Q: What does transition-state theory on r²SCAN+rVV10 give for Mo(CO)6 adsorbed on a full inhibitor layer of bis(dimethylamino)dimethylsilane (bound by SiMe2(NMe2)2 + H* → SiC4H12N* + C2H7N; 2.1 per nm²), less one molecule per cell, on a-SiO₂ slab with 4.1 surface OH per nm² (1.45 nm² supercell, gas pressure 10 Pa) (remark: not checked against measurements; one patch of a glass that a learned potential made; the reference layer relaxed to a lower form; the slab has a lower form; with estimated vibrations)?
A: The log10 of the equilibrium fractional coverage by the intact molecule, ignoring reactions (250 °C) is -7.6.